DFT results

Y4Po3Te in Pm-3m, No. 221 by GGA-PBEsol => formation energy -1.07 eV per atom
Au4In5Sn3 intermetallic in R3m, No. 160 by HSE => DOS near E_F (about ±0.4 eV) 0.305 states/eV per atom